First-principles data

indium gallium oxide (amorphous, 1 In per 5 Ga), Ga atom (with a share of the trapped electrons; neighbours O at 1.89, 1.91 and 1.92 Å; nearest metal Ga at 2.44 Å; 4.76 Å from the defect) at interstitial H (charge -1; as a hydroxyl; nearest metals Ga at 2.2 Å, In at 2.6 Å, Ga at 2.8 Å, Ga at 2.8 Å and Ga at 3.1 Å); HSE06 ΔSCF on r2SCAN geometries (remark: not checked against measurements; a learned potential made the glass; metals trap two of the electrons, and in HSE06 such forms are almost never as stable as charge +1; includes a lasting rearrangement of the glass; without the cell's charged background, about 0.2 eV higher per unit of positive charge); XPS chemical shift ΔEb of the Ga 2p level relative to its mean in the defect-free film: -0.86 eV
a-In–Ga–Zn–O with cation ratio In:Ga:Zn = 3:2:1, Ga atom (with a share of the trapped electrons; neighbours O at 1.88, 1.93 and 2.02 Å; nearest metal Zn at 2.65 Å; 1.6 Å from the defect) at an O vacancy (charge 0; the missing O was bonded to 1 In, 1 Ga and 1 Zn; nearest metals Zn at 1.6 Å, Ga at 1.6 Å, In at 2.2 Å, Ga at 3.2 Å and Ga at 3.7 Å); r2SCAN ΔSCF (remark: not checked against measurements; a learned potential made the glass); XPS chemical shift ΔEb of the Ga 2p level relative to its mean in the defect-free film: -0.46 eV
GaP, sulfur replacing phosphorus adjacent to the hydrogen interstitial (S_P–H_i), charge 0, atom: Ga with 1 H at 1.62 Å and 3 P at 2.33 Å, 1.6 Å from the defect; HSE06 ΔSCF on r2SCAN geometries (remark: such values missed their lab check, which had only other elements; one k-point can split like atoms by about 0.3 eV); ΔEB(Ga 2p) relative to the perfect crystal: -0.43 eV
gallium zinc oxide (amorphous, 5 Ga per 1 Zn), Ga atom (neighbours O at 1.83, 1.85 and 1.90 Å; H at 1.56 Å; nearest metal Ga at 2.94 Å; 1.56 Å from the defect) at an O vacancy holding one H (charge +1; as H on metal; the missing O was bonded to 2 Ga and 1 Zn; nearest metals Ga at 1.7 Å, Zn at 2.0 Å, Ga at 2.5 Å, Ga at 2.8 Å and Ga at 3.2 Å); r2SCAN ΔSCF (remark: not checked against measurements; a learned potential made the glass; without the cell's charged background, about 0.2 eV higher per unit of positive charge); XPS chemical shift ΔEb of the Ga 2p level relative to its mean in the defect-free film: 0.04 eV
pseudomorphic Al0.25Ga0.75N on GaN(0001), Ga atom (bonded to 3 N at 1.93 to 1.94 Å; 2.0 Å from the defect's centre; 1.0 Å into the GaN from the interface at the Ga face (0001) of GaN) at an N vacancy (charge +1; 1.6 Å into the GaN from the interface at the Ga face (0001) of GaN) in a stack; PBEsol ΔSCF on HSE06 geometries (remark: atoms' shifts narrowly missed their lab check; one small model of the interface; the alloy is an ordered stand-in); Ga 2p XPS peak shift towards higher binding energy from the mean peak position inside defect-free GaN: 0.56 eV; Ga 2p ΔBE (initial-state part, ref. mean BE inside GaN without the defect): 0.96 eV; core-hole relaxation part of the Ga 2p chemical shift with respect to the mean line inside the defect-free GaN: -0.40 eV
gallium zinc oxide (amorphous, 2 Ga per 1 Zn), nearest metal to an H on metal at an O vacancy holding one H (charge +1); r2SCAN ΔSCF (remark: not checked against measurements; a learned potential made the glass; without the cell's charged background, about 0.2 eV higher per unit of positive charge; some sites include a lasting rearrangement of the glass); Ga 2p core-level shift (CLS) averaged over 23 Ga sites and referenced to the mean Ga binding energy in the defect-free film: 0.06 eV; Ga 2p binding energy minus its mean value in the defect-free film (minimum over 23 Ga sites): -0.98 eV; Ga 2p chemical shift with respect to the average Ga 2p binding energy in the defect-free film, highest of 23 sites where that atom is gallium: 0.63 eV; site-averaged gallium 2p core-electron binding energy shift (ΔCEBE) for the 18 sites bonded to 3 oxygen and 1 hydrogen atoms, relative to the gallium mean in the defect-free film: 0.13 eV; site-averaged gallium 2p core-electron binding energy shift (ΔCEBE) for the 5 sites bonded to 4 oxygen and 1 hydrogen atoms, relative to the gallium mean in the defect-free film: -0.20 eV
amorphous In3GaZn2O8 with an amorphous Al2O3 overlayer, Ga atom (bonded to 4 O at 1.85 to 1.93 Å; 2.4 Å from the defect's centre; 1.2 Å into the amorphous In3GaZn2O8 from the interface) at an O vacancy (charge 0; 0.6 Å into the amorphous In3GaZn2O8 from the interface) in a stack; r2SCAN ΔSCF on HSE06 geometries (remark: atoms' shifts narrowly missed their lab check; one small model of the interface); Ga 2p BE shift vs. the same atom without the defect: 0.04 eV
a-In–Ga–Zn–O with cation ratio In:Ga:Zn = 2:3:1, Ga atom (neighbours O at 1.82, 1.83, 1.85 and 1.93 Å; nearest metal In at 3.03 Å; 2.91 Å from the defect) at interstitial H (charge +1; as a hydroxyl; nearest metals Ga at 2.4 Å, Ga at 2.5 Å, Ga at 2.9 Å, Ga at 2.9 Å and In at 3.4 Å); LAK ΔSCF on r2SCAN geometries (remark: not checked against measurements; a learned potential made the glass; without the cell's charged background, about 0.2 eV higher per unit of positive charge); XPS chemical shift ΔEb of the Ga 2p level relative to its mean in the defect-free film: 0.13 eV
AlN, gallium replacing aluminum adjacent to gallium replacing aluminum (Ga_Al–Ga_Al), charge 0, atom: Ga with 4 N at 1.94 to 1.95 Å, part of the defect; r2SCAN ΔSCF (remark: such values missed their lab check, which had only other elements); Ga 2p XPS chemical shift vs. Ga on the Al site (q = 0): -0.04 eV; Ga 2p initial-state CLS vs. Ga_Al (q = 0): -0.04 eV; final-state contribution to the Ga 2p core-level shift relative to Ga on the Al site in charge state 0: 0.00 eV
SiO2/GaN system (polar GaN orientations), Ga atom (bonded to 3 N at 1.87 to 1.89 Å; 6.6 Å from the defect's centre; 1.0 Å into the GaN from the interface at the Ga face (0001) of GaN) at an O vacancy with added H (charge +3; 1.6 Å into the amorphous SiO2 from the interface at the Ga face (0001) of GaN) in a stack; PBEsol ΔSCF on HSE06 geometries (remark: atoms' shifts narrowly missed their lab check; one small model of the interface; atoms move off their sites; the passivant doesn't stay bonded at the defect; a final state kept from drawing electrons into an empty level); Ga 2p BE shift vs. the same atom without the defect: 1.13 eV; initial-state contribution to the Ga 2p core-level shift relative to the same atom without the defect: 1.31 eV; screening part of the defect-induced Ga 2p core-level shift (same atom, with vs. without the defect): -0.18 eV
a-In–Ga–Zn–O with cation ratio In:Ga:Zn = 4:1:1, metal with a share of the trapped electrons at an O vacancy (charge 0); HSE06 ΔSCF on r2SCAN geometries (remark: not checked against measurements; a learned potential made the glass; some sites aren't minima in HSE06); Ga 2p core-level shift (CLS) averaged over 8 Ga sites and referenced to the mean Ga binding energy in the defect-free film: -0.42 eV; Ga 2p binding energy minus its mean value in the defect-free film (minimum over 8 Ga sites): -0.94 eV; Ga 2p chemical shift with respect to the average Ga 2p binding energy in the defect-free film, highest of 8 sites where that atom is gallium: -0.10 eV; 1σ width of the Ga 2p core-level shift (CLS) distribution for the 8 sites where that species is Ga: 0.27 eV
amorphous InGaZnO4, metal with a share of the trapped electrons at an O vacancy holding one H (charge -1; with two electrons trapped on metals); HSE06 ΔSCF on r2SCAN geometries (remark: not checked against measurements; a learned potential made the glass; without the cell's charged background, about 0.2 eV higher per unit of positive charge; some sites may ionize in a larger cell; some sites aren't minima in HSE06; some sites include a lasting rearrangement of the glass; most sites are probably less stable than at charge +1); Ga 2p core-level shift (CLS) averaged over 36 Ga sites and referenced to the mean Ga binding energy in the defect-free film: -0.63 eV; Ga 2p binding energy minus its mean value in the defect-free film (minimum over 36 Ga sites): -1.24 eV; Ga 2p chemical shift with respect to the average Ga 2p binding energy in the defect-free film, highest of 36 sites where that atom is gallium: -0.04 eV
Al2SiO5 film on the GaN(0001) substrate, Ga atom (bonded to 4 N at 1.93 to 1.99 Å; 3.4 Å from the defect's centre; 4.2 Å into the GaN from the interface at the N face (000-1) of GaN) at interstitial H (charge +1; 5.4 Å into the GaN from the interface at the N face (000-1) of GaN) in a stack; PBEsol ΔSCF on HSE06 geometries (remark: atoms' shifts narrowly missed their lab check; one small model of the interface); Ga 2p BE shift vs. the same atom without the defect: 0.36 eV; initial-state contribution to the Ga 2p core-level shift relative to the same atom without the defect: 0.36 eV; screening part of the defect-induced Ga 2p core-level shift (same atom, with vs. without the defect): 0.00 eV
SiO2 on the polar faces of Al0.25Ga0.75N, Ga atom (bonded to 1 H at 1.88 Å and 4 N at 1.97 to 2.02 Å; bonded to the added H; 3.9 Å into the Al0.25Ga0.75N from the interface at the N face (000-1) of Al0.25Ga0.75N) at interstitial H (charge -1; 4.5 Å into the Al0.25Ga0.75N from the interface at the N face (000-1) of Al0.25Ga0.75N) in a stack; PBEsol ΔSCF on HSE06 geometries (remark: atoms' shifts narrowly missed their lab check; one small model of the interface); Ga 2p BE shift vs. the same atom without the defect: -0.65 eV; initial-state contribution to the Ga 2p core-level shift relative to the same atom without the defect: -0.67 eV; screening part of the defect-induced Ga 2p core-level shift (same atom, with vs. without the defect): 0.02 eV
Al2O3 film on the Al0.25Ga0.75N(0001) substrate, Ga atom (bonded to 1 O at 1.85 Å and 2 N at 1.89 Å; 2.3 Å from the defect's centre; 0.8 Å into the Al0.25Ga0.75N from the interface at the Ga face (0001) of Al0.25Ga0.75N) at an N vacancy with added F (charge +2; 1.4 Å into the Al0.25Ga0.75N from the interface at the Ga face (0001) of Al0.25Ga0.75N) in a stack; HSE06 ΔSCF (remark: atoms' shifts narrowly missed their lab check; one small model of the interface; the glass has partly ordered); Ga 2p XPS peak shift towards higher binding energy from the mean peak position inside defect-free Al0.25Ga0.75N: 2.27 eV
amorphous Ga2O3, Ga atom (with a share of the trapped electrons; neighbours O at 1.86, 1.94, 1.98 and 2.26 Å; nearest metal Ga at 2.53 Å; 1.81 Å from the defect) at an O vacancy with one H 3.0 Å away (charge -1; as H on metal; the missing O was bonded to 3 Ga; the metals nearest to the vacant site are Ga at 1.5 Å, Ga at 1.8 Å, Ga at 2.3 Å, Ga at 3.2 Å and Ga at 3.5 Å); r2SCAN ΔSCF (remark: not checked against measurements; a learned potential made the glass; metals trap two of the electrons; without the cell's charged background, about 0.2 eV higher per unit of positive charge); XPS chemical shift ΔEb of the Ga 2p level relative to its mean in the defect-free film: -0.29 eV
a-In–Ga–Zn–O with cation ratio In:Ga:Zn = 1:3:6, Ga atom (neighbours O at 1.83, 1.83, 1.85 and 1.93 Å; nearest metal Ga at 3.01 Å; 2.48 Å from the defect) at interstitial H (charge +1; as a hydroxyl; nearest metals Ga at 2.4 Å, Ga at 2.5 Å, Zn at 2.8 Å, In at 3.4 Å and Zn at 3.5 Å); HSE06 ΔSCF on r2SCAN geometries (remark: not checked against measurements; a learned potential made the glass; without the cell's charged background, about 0.2 eV higher per unit of positive charge); XPS chemical shift ΔEb of the Ga 2p level relative to its mean in the defect-free film: 0.45 eV
Al2O3 film on the GaN(0001) substrate, Ga atom (bonded to 3 N at 1.86 to 1.87 Å; 3.2 Å from the defect's centre; 1.4 Å into the GaN from the interface at the Ga face (0001) of GaN) at an O vacancy with added 2 H (charge +4; 1.7 Å into the amorphous Al2O3 from the interface at the Ga face (0001) of GaN) in a stack; r2SCAN ΔSCF on HSE06 geometries (remark: atoms' shifts narrowly missed their lab check; one small model of the interface; the glass has partly ordered; includes a wider rearrangement of the stack; the passivant doesn't stay bonded at the defect); Ga 2p XPS peak shift towards higher binding energy from the mean peak position inside defect-free GaN: 2.02 eV
Al2O3 on In0.5Ga0.5As(001) (cation-term.), Ga atom (bonded to 1 F at 1.79 Å, 1 O at 1.89 Å and 2 As at 2.45 to 2.54 Å; bonded to the added F; 0.6 Å into the In0.5Ga0.5As from the interface) at a Ga dangling bond (backed by two As and one O) with added F (charge 0; 0.1 Å into the In0.5Ga0.5As from the interface) in a stack; PBEsol ΔSCF on HSE06 geometries (remark: atoms' shifts narrowly missed their lab check; one small model of the interface; the alloy is an ordered stand-in); Ga 2p XPS peak shift towards higher binding energy from the mean peak position inside defect-free In0.5Ga0.5As: 0.16 eV; Ga 2p ΔBE (initial-state part, ref. mean BE inside In0.5Ga0.5As without the defect): -0.54 eV; core-hole relaxation part of the Ga 2p chemical shift with respect to the mean line inside the defect-free In0.5Ga0.5As: 0.70 eV
indium gallium oxide (amorphous, 1 In per 2 Ga), Ga atom (neighbours O at 1.86, 1.88 and 1.94 Å; H at 1.54 Å; nearest metal Ga at 3.12 Å; 1.54 Å from the defect) at interstitial H (charge -1; as H on metal; nearest metals Ga at 1.5 Å, Ga at 2.5 Å, Ga at 3.0 Å, Ga at 3.1 Å and Ga at 3.3 Å); LAK ΔSCF on r2SCAN geometries (remark: not checked against measurements; a learned potential made the glass; usually not the lowest form at this charge; without the cell's charged background, about 0.2 eV higher per unit of positive charge); XPS chemical shift ΔEb of the Ga 2p level relative to its mean in the defect-free film: -0.34 eV
amorphous Ga-Zn oxide (Ga:Zn = 1:2), Ga atom (neighbours O at 1.85, 1.87 and 1.88 Å; H at 1.65 Å; nearest metal Zn at 2.97 Å; 1.65 Å from the defect) at an O vacancy holding two H (charge +2; as one H on metal and a hydroxyl; the missing O was bonded to 1 Ga and 3 Zn; nearest metals Ga at 1.7 Å, Zn at 2.1 Å, Zn at 2.3 Å, Zn at 2.9 Å and Ga at 3.4 Å); r2SCAN ΔSCF (remark: not checked against measurements; a learned potential made the glass; without the cell's charged background, about 0.2 eV higher per unit of positive charge); XPS chemical shift ΔEb of the Ga 2p level relative to its mean in the defect-free film: 0.63 eV
a-In–Ga–Zn–O with cation ratio In:Ga:Zn = 1:4:1, Ga atom (with a share of the trapped electrons; neighbours O at 1.90, 1.93 and 1.96 Å; nearest metal Ga at 2.42 Å; 1.24 Å from the defect) at an O vacancy (charge 0; the missing O was bonded to 3 Ga; nearest metals Ga at 1.2 Å, Ga at 1.7 Å, Ga at 3.0 Å, Zn at 3.1 Å and Ga at 3.5 Å); r2SCAN ΔSCF (remark: not checked against measurements; a learned potential made the glass); XPS chemical shift ΔEb of the Ga 2p level relative to its mean in the defect-free film: -0.35 eV
a-In–Ga–Zn–O with cation ratio In:Ga:Zn = 1:3:2, Ga atom (with a share of the trapped electrons; neighbours O at 1.82, 1.86 and 2.05 Å; nearest metal In at 2.57 Å; 2.34 Å from the defect) at interstitial H (charge -1; as a hydroxyl; nearest metals Ga at 2.3 Å, Zn at 2.4 Å, Zn at 2.7 Å, In at 2.8 Å and Ga at 2.8 Å); HSE06 ΔSCF on r2SCAN geometries (remark: not checked against measurements; a learned potential made the glass; metals trap two of the electrons, and in HSE06 such forms are almost never as stable as charge +1; includes a lasting rearrangement of the glass; without the cell's charged background, about 0.2 eV higher per unit of positive charge); XPS chemical shift ΔEb of the Ga 2p level relative to its mean in the defect-free film: -0.22 eV
amorphous In-Ga oxide (In:Ga = 1:1), nearest metal to an H on metal at an O vacancy holding two H (charge +2); LAK ΔSCF on r2SCAN geometries (remark: not checked against measurements; a learned potential made the glass; without the cell's charged background, about 0.2 eV higher per unit of positive charge; some sites aren't minima in HSE06); Ga 2p core-level shift (CLS) averaged over 7 Ga sites and referenced to the mean Ga binding energy in the defect-free film: 0.33 eV; Ga 2p binding energy minus its mean value in the defect-free film (minimum over 7 Ga sites): 0.11 eV; Ga 2p chemical shift with respect to the average Ga 2p binding energy in the defect-free film, highest of 7 sites where that atom is gallium: 0.77 eV